Simulation summary

Within SevenNet-l3i5 (machine-learned potential), In$_3$BN$_2$As$_2$ (Cm) is found to have a Hill-averaged shear modulus G$_H$ of 11.95 GPa, an isotropic Young's modulus in the Voigt–Reuss–Hill (VRH) scheme of 34.18 GPa, a Poisson's ratio ν$_H$ in the Hill approximation of 0.429, a speed of sound (longitudinal, polycrystalline) of 3.972 km/s, a transverse elastic wave velocity in the polycrystal of 1.396 km/s and a Debye temperature from elastic constants of 180.1 K.
Within r2SCAN, FeZnRbCsH$_6$ (P3m1) is found to have a Hill-averaged shear modulus G$_H$ of 16.69 GPa, an isotropic Young's modulus in the Voigt–Reuss–Hill (VRH) scheme of 41.99 GPa, a C11 of 42.14 GPa, a C12 of 18.50 GPa and a C13 of 1.68 GPa.
Within PET-OMAD-S (machine-learned potential), Cs2ScBr5 (P4/mmm) (on the lattice of Cs2ScCl5) is found to have a Hill-averaged shear modulus G$_H$ of 10.88 GPa, an isotropic Young's modulus in the Voigt–Reuss–Hill (VRH) scheme of 28.16 GPa, a C11 of 36.81 GPa, a C12 of 7.28 GPa, a C13 of 12.93 GPa and a C33 of 82.46 GPa.
Within PBEsol, ZnRb$_2$Cl$_2$Br$_2$ (I4/mmm) is found to have a Hill-averaged shear modulus G$_H$ of 8.05 GPa, an isotropic Young's modulus in the Voigt–Reuss–Hill (VRH) scheme of 21.27 GPa, a C11 of 36.30 GPa, a C12 of 11.82 GPa and a C13 of 11.88 GPa.
Within PBEsol, BaPbTeO6 (P312) is found to have a Hill-averaged shear modulus G$_H$ of 33.09 GPa, an isotropic Young's modulus in the Voigt–Reuss–Hill (VRH) scheme of 87.47 GPa, a C11 of 168.0 GPa, a C12 of 92.88 GPa and a C13 of 47.43 GPa.
Within PBEsol, CuAu-ordered GaInSb$_2$ (P$\bar{4}$m2) is found to have a Hill-averaged shear modulus G$_H$ of 24.39 GPa, an isotropic Young's modulus in the Voigt–Reuss–Hill (VRH) scheme of 62.32 GPa, a C11 of 82.56 GPa, a C12 of 21.41 GPa, a C13 of 35.56 GPa and a C33 of 70.18 GPa.
Within PET-OMAD-S (machine-learned potential), GaInN$_2$ (Pmc2$_1$) is found to have a Hill-averaged shear modulus G$_H$ of 71.79 GPa, an isotropic Young's modulus in the Voigt–Reuss–Hill (VRH) scheme of 186.2 GPa, a Poisson's ratio ν$_H$ in the Hill approximation of 0.297, a H$_V$ (empirical estimate) of 10.84 GPa, a speed of sound (longitudinal, polycrystalline) of 6.123 km/s and a transverse elastic wave velocity in the polycrystal of 3.293 km/s.
orthorhombic PdSi was studied in PET-OMat-S (machine-learned potential), where its Hill-averaged shear modulus G$_H$ equals 53.65 GPa, its isotropic Young's modulus in the Voigt–Reuss–Hill (VRH) scheme equals 143.0 GPa, its Poisson's ratio ν$_H$ in the Hill approximation equals 0.333, its speed of sound (longitudinal, polycrystalline) equals 5.375 km/s, its transverse elastic wave velocity in the polycrystal equals 2.689 km/s and its Debye temperature from elastic constants equals 363.7 K.
Within SevenNet-0 (machine-learned potential), TiHf$_3$O$_2$ (C2/m) is found to have a Hill-averaged shear modulus G$_H$ of 46.91 GPa, an isotropic Young's modulus in the Voigt–Reuss–Hill (VRH) scheme of 123.7 GPa, a Poisson's ratio ν$_H$ in the Hill approximation of 0.318, a speed of sound (longitudinal, polycrystalline) of 3.917 km/s, a transverse elastic wave velocity in the polycrystal of 2.023 km/s and a Debye temperature from elastic constants of 274.3 K.
Within SevenNet-l3i5 (machine-learned potential), In$_5$AlP$_4$Bi$_2$ (P3m1) is found to have a Hill-averaged shear modulus G$_H$ of 14.51 GPa, an isotropic Young's modulus in the Voigt–Reuss–Hill (VRH) scheme of 39.30 GPa, a C11 of 65.36 GPa, a C12 of 30.12 GPa, a C13 of 34.85 GPa and a C33 of 77.14 GPa.
Within MACE-MPA-0 (machine-learned potential), ZnLa$_3$O (Pm$\bar{3}$m) is found to have a Hill-averaged shear modulus G$_H$ of 28.17 GPa, an isotropic Young's modulus in the Voigt–Reuss–Hill (VRH) scheme of 73.63 GPa, a C11 of 108.8 GPa, a C12 of 40.94 GPa, a C44 of 24.87 GPa and a Poisson's ratio ν$_H$ in the Hill approximation of 0.307.
AlCoPt (P6$_3$/mmc) was studied in r2SCAN (remark: doubtful), where its Hill-averaged shear modulus G$_H$ equals 85.60 GPa, its isotropic Young's modulus in the Voigt–Reuss–Hill (VRH) scheme equals 224.1 GPa, its energy relative to the C2/m phase equals 140.2 meV per atom, its Poisson's ratio ν$_H$ in the Hill approximation equals 0.309, its speed of sound (longitudinal, polycrystalline) equals 5.116 km/s and its transverse elastic wave velocity in the polycrystal equals 2.690 km/s.